With RPBE+D3, we obtain for 6H-SiC in P63mc (remark: doubtful: it includes the strain energy of another functional's geometry) an energy relative to the P3m1 phase of -0.79 meV/atom. With LDA, we obtain for zinc-blende SiGe in F-43m (remark: doubtful: it includes the strain energy of another functional's geometry) an energy relative to the P3m1 phase of -11.11 meV/atom. Calculations on cubic perovskite LaScO3 in Pm-3m with SevenNet-0 (machine-learned potential) yield an energy relative to the P3m1 phase of 1.69 meV/atom. Calculations on B2 TiCu in No. 221 (CsCl-type input structure) with MACE-MPA-0 (machine-learned potential) yield an energy relative to the P3m1 phase of -134.9 meV/atom. With MACE-MPA-0 (machine-learned potential), we obtain for ordered In0.5Al0.5N in No. 122 an energy relative to the P3m1 phase of -84.80 meV/atom. Calculations on CuAu-ordered InGaSb2 in P-4m2 with MACE-MPA-0 (machine-learned potential) yield an energy relative to the P3m1 phase of -7.89 meV/atom. With MACE-MPA-0 (machine-learned potential), we obtain for delafossite CuAlO2 in R-3m an energy relative to the P3m1 phase of -415.4 meV/atom. Calculations on CuPt-ordered InP0.5As0.5 with PBE+D3 yield an energy relative to the P3m1 phase of -7.78 meV/atom. Calculations on 6H-germanium carbide (P63mc starting geometry) with SevenNet-0 (machine-learned potential) yield an energy relative to the P3m1 phase of -0.59 meV/atom. Calculations on Zn2SSe in R3m with PET-OMat-S (machine-learned potential) yield an energy relative to the P3m1 phase of -1.63 meV/atom. With revPBE+D3, we obtain for ZnSnS3 in No. 161 (remark: doubtful: it includes the strain energy of another functional's geometry) an energy relative to the P3m1 phase of 4.48 meV/atom. With LDA (VWN), we obtain for ordered CdSe0.5Te0.5 in No. 160 (remark: doubtful: it includes the strain energy of another functional's geometry) an energy relative to the P3m1 phase of -2.32 meV/atom.